According to r2SCAN, the vacancy–H complex (v_Ge–Hᵢ) in alpha-quartz GeO₂ [P3₁21] (charge 0, C1 symmetry, atom: the defect's O, with 1 O and 1 Ge as neighbours) has a single-atom (Einstein) wavenumber (stiffest axis, with all other atoms held) of 686 cm-1, a single-atom (Einstein) wavenumber (middle axis, with all other atoms held) of 542 cm-1 and a single-atom (Einstein) wavenumber (softest axis, with all other atoms held) of 177 cm-1.
According to r2SCAN ΔSCF, a Zn atom (with a share of the trapped electrons; neighbours O at 2.04, 2.05 and 2.07 Å; nearest metal Ga at 2.42 Å; 5.19 Å from the defect) at interstitial H (charge -1; as a hydroxyl; nearest metals Ga at 2.4 Å, Ga at 2.6 Å, Ga at 2.8 Å, Ga at 2.9 Å and Ga at 3.1 Å) in amorphous Ga-Zn oxide (Ga:Zn = 2:1) (remark: not checked against measurements; a learned potential made the glass; metals trap two of the electrons; without the cell's charged background, about 0.2 eV higher per unit of positive charge) has a core-level Zn 2p binding-energy shift (relative to its element's mean in the defect-free film) of -0.26 eV.
At the r2SCAN level, Br trapped at a vacancy of Mo in MoN [Pnma] (Br next to 5 Mo and 6 N, host N displaced off the lattice sites, including the vacancy's formation, Br taken from Br2 gas, removed Mo referred to the pure element) (remark: not checked against measurements; the defect's cell may have distorted, which slightly raises its energy; the small cell strains the trapped impurity, raising its energy) shows a solution energy (without zero-point energy) of 6.46 eV and a solution energy (with zero-point energy) of 6.50 eV.
According to B3LYP-D4/C-PCM with 12 explicit outer waters, aqueous [B(H2PO4)2(OH)(H2O)] (tetrahedral, singlet, ligand bound by 2 phosphoryl O, protonated at phosphoryl O ×4; ligand, in any protonation state: phosphate) has a mean bond length from B to the ligand's phosphoryl O of 1.484 Å, a mean bond length from B to hydroxide of 1.419 Å, a mean bond length from B to water of 1.513 Å, a number of hydrogen bonds donated to the outer waters of 4 and a number of hydrogen bonds accepted from the outer waters of 6.
At the r2SCAN+rVV10//rev-vdW-DF2 level, dissociation of adsorbed H₂ into 2 adsorbed H atoms on Rh(211) at an O precoverage of 7.5 nm⁻² (1.07 nm² cell) (remark: the same calculation in rev-vdW-DF2 missed its lab check on clean surfaces' barriers; any barrier to entering the layer is left out; the slab's lower magnetic state isn't used) shows an energy of the transition state relative to the gas-phase reactant of -0.50 eV.
According to optB88-vdW//rev-vdW-DF2, TiCp2 adsorbed on Si/Ti-terminated Ti5Si3(0001) (remark: the same calculation in rev-vdW-DF2 missed its lab check; the program warned about an electronic state) has a formation energy (against Ti(s), CH4(g) and H2(g)) of 7.22 eV.
At the ωB97X-D3(BJ) level, the saddle point for the gas-phase YCl₃ + Si₂Cl₆ → Y(SiCl₃)Cl₂ + SiCl₄ silylation reaction (singlet path) shows a magnitude of the imaginary frequency of 101 cm-1, a Y-Cl distance (shorter additional bond between the two reactants) of 2.64 Å, a Y-Cl Mayer bond order (shorter additional bond between the two reactants) of 0.49, a Y-Cl distance (longer additional bond between the two reactants) of 2.74 Å, a Y-Cl Mayer bond order (longer additional bond between the two reactants) of 0.34 and a total Hirshfeld charge on the first reactant's atoms of -0.12 e.
At the binary-encounter-Bethe (BEB) theory on G0W0 levels//ωB97X-D3(BJ) level, gaseous NBr3 (name: nitrogen tribromide) (remark: not checked against measurements) shows a total electron-impact ionization cross section at 10 eV of 0.0215 Å², a total electron-impact ionization cross section at 12 eV of 0.768 Å², a total electron-impact ionization cross section at 15 eV of 3.06 Å², a total electron-impact ionization cross section at 20 eV of 6.64 Å², a total electron-impact ionization cross section at 30 eV of 11.0 Å² and a total electron-impact ionization cross section at 50 eV of 14.2 Å².
At the PBEsol level, non-crystalline Co₂Si (melt-quenched, begun with parallel moments) (remark: a learned potential made the glass) shows a shortest distance from Si to the nearest Si of 2.40 Å, a shortest distance from Si to the nearest Co of 2.12 Å and a shortest distance from Co to the nearest Co of 2.22 Å.
According to HSE06-D3(BJ)//r2SCAN+rVV10, the etch step *Al + *OH + HF(g) + H2O(g) → *Al-F + H2O(g) + H2O(g) (HF turning OH into H2O, with H2O as the proton's relay) on hydroxyl-terminated α-Al₂O₃(0001) with 15.3 bridging OH groups per nm² (1.37 nm² cell) (remark: not checked against measurements) has a co-adsorption energy of both molecules before reaction (negative if bound) of -1.30 eV and a reaction energy (from the separated reactants to the separated products, at the best site found) of -0.66 eV.
At the CCSD(T)//ωB97X-D3(BJ) level, the gas-phase dissociation PdCp(allyl) → Pd(allyl) + Cp (remark: not checked against measurements) shows a bond dissociation energy at 0 K of 3.53 eV.
According to ωB97M-V/SMD//B3LYP-D4, HF₂⁻-mediated Si–O bond scission in the SiO₂ model cluster Si(OSiH₃)(OH)₂-OSiH₃ in water (2 further explicit waters, etchant at 1 mol/L, associative path) (remark: this method missed its lab check; in ωB97M-V/SMD it lies below a neighboring minimum, so is no barrier from that side) has a Gibbs energy of the second transition state relative to the separated reactants (H transfer, 25 °C) of 30.9 kJ/mol.